DFT results

bare Ir(111), band of the bend of CH bonded to two C and Pt (mixed with the bend of CH bonded to two C and Ir; C-C stretch of CH bonded to two C and Pt; the 2nd highest in wavenumber of 4 such; one mode per cell) at the reacting site after the step Pt(MeCp)Me3 → Pt(MeCp)Me2* + Me*, 1.0 nm² cell
functional: PBEsol
remark: not checked against measurements; other bonds also changed, which the equation doesn't show; the product may have lower forms
infrared intensity (per cell, field normal to the surface): 0.0 km/mol

Sb solute at the CSL-matched Cu(111)‖Ru(0001) interface, one solute atom per 0.72 nm², matched at 13:12 surface cells, rotated by 16.1°, Ru strained by -2.7% and -2.7%
functional: r²SCAN
remark: not checked against measurements; an idealized interface, with no sites tried inside the Ru
segregation energy from a substitutional site in bulk Cu (negative if bound) (most stable site): -0.48 eV

bare Al(111), band of the Ru-C stretch of CH2 bonded to C and Ru (mixed with the skeletal bend at C bonded to O and Ru; skeletal bend at Ru bonded to three Al and six C; the higher in wavenumber of 2 such; one mode per cell) at the reacting site after the step Ru(dmbd)(CO)3 → Ru(dmbd)(CO)2* + CO* (dmbd = 2,3-dimethylbutadiene), 1.1 nm² cell
functional: r2SCAN+rVV10
remark: not checked against measurements; the product may have lower forms
infrared intensity (per cell, field normal to the surface): 1.2 km/mol

amorphous Al2O3 on amorphous InGa3Zn2O8, O atom (bonded to 3 Al at 1.77 to 1.80 Å; 2.5 Å from the defect's centre; 3.7 Å into the amorphous Al2O3 from the interface) at interstitial O (charge -2; 2.8 Å into the amorphous Al2O3 from the interface) in a stack
functional: PBEsol ΔSCF on HSE06 geometries
remark: atoms' shifts narrowly missed their lab check; one small model of the interface; includes a wider rearrangement of the stack
core-level O 1s binding-energy shift (relative to the same atom without the defect): -0.90 eV
initial-state part of the O 1s shift (relative to the same atom without the defect): -1.10 eV
final-state (screening) part of the O 1s shift (relative to the same atom without the defect): 0.20 eV

amorphous In-Ga oxide (In:Ga = 1:2), O atom (bonded to 2 In and 1 Ga; 3.30 Å from the defect) at an O vacancy (charge +2; the missing O was bonded to 1 In and 2 Ga; nearest metals Ga at 2.0 Å, Ga at 2.3 Å, In at 2.5 Å, Ga at 2.9 Å and Ga at 3.1 Å)
functional: r²SCAN
remark: not checked against measurements; a learned potential made the glass; without the cell's charged background, about 0.2 eV higher per unit of positive charge; with the core hole its sign may differ
initial-state O 1s binding-energy shift (relative to its element's mean in the defect-free film): 0.17 eV
initial-state O 1s binding-energy shift (relative to the same atom without the defect): 0.15 eV

cubic BN (F-43m) doped with Sn on 1.56% of the B sites (1.3×10²¹ cm⁻³), periodic array of neutral dopants, at the undoped r2SCAN lattice, no spin-orbit coupling
functional: LAK on r2SCAN geometries
remark: not checked against measurements
Fermi level above the conduction band edge: 0.440 eV

α-cristobalite SiO2(101) with 4.9 single silanols per nm², reaction Ta-O-H* + AlMe3 → Ta-O-AlMe2* + CH4 (next cycle's ligand exchange; following O-H* + TaCl5 → O-TaCl4* + HCl and then O-TaCl4* + H2O → O-TaCl3(OH)* + HCl and then O-TaCl3(OH)* + H2O → O-TaCl2(OH)2* + HCl and then O-TaCl2(OH)2* + H2O → O-TaCl(OH)3* + HCl and then O-TaCl(OH)3* + H2O → O-Ta(OH)4* + HCl; the grafted Ta is bonded to one O and one OH of the surface), 1.63 nm² cell
functional: rev-vdW-DF2//r2SCAN+rVV10
remark: not checked against measurements
adsorption energy before reaction (negative if bound): -1.36 eV
reaction energy (from the separated reactants to the separated products): -2.49 eV
reaction energy (from the separated reactants to the separated products, at the best site found): -2.67 eV
reaction energy (from the separated reactants to the adsorbed products, before desorption): -2.56 eV
desorption energy of the gaseous product: 0.07 eV

Co(0001) (clean surface), Sn atom (bonded to 3 Co of the surface) of reacted SnCl4 (split into Sn (on Co) and 4 × Cl (on Co)), coverage 1.19 per nm²
functional: RPBE ΔSCF on r2SCAN+rVV10 geometries
remark: not checked against measurements; other products may be lower
core-level Sn 3d5/2 binding-energy shift (relative to Sn bonded to 4 Cl in gaseous SnCl4, after adding the adsorbate-free surface's work function): -5.14 eV

NH2 adsorbed on Mo(321) precovered with 1.8 acac per nm², 1.67 nm² cell, acac: acetylacetonate
functional: RPBE//rev-vdW-DF2
remark: the same calculation in rev-vdW-DF2 missed its lab check on clean surfaces; the layer has a lower arrangement that the search missed
formation energy (against NH3(g) and H2(g)): -1.12 eV

beta-Ga2O3, sulfur-lithium pair (S_O–Li_Ga), charge +1, spin 1/2, on the Ga site with 4 O at a mean 1.84 Å and the O site with 3 Ga at a mean 1.91 Å, about C1 symmetry
functional: DD-PBE0 on HSE06 geometries
remark: this charge is never the stable one
net spin on all the Ga atoms: 0.02 electrons
net spin on all the Li atoms: 0.00 electrons
net spin on all the O atoms: 0.32 electrons
net spin on all the S atoms: 0.67 electrons

rhombohedral Bi2Te3, substitutional platinum on the bismuth site
functional: r2SCAN+rVV10 with HSE06 band edges
remark: this method missed its lab check
highest stable charge: 1 e
lowest stable charge: -1 e

an NbOI2-type monolayer of NbOCl2, at +4% strain along the halogen-bridged axis with the other axis held, relaxed from a polar start
functional: HSE06 on r2SCAN+rVV10 geometries
remark: not checked against measurements
in-plane 2D polarization: 131 pC/m
effective charge of a metal atom over its polar displacement: 9.6 e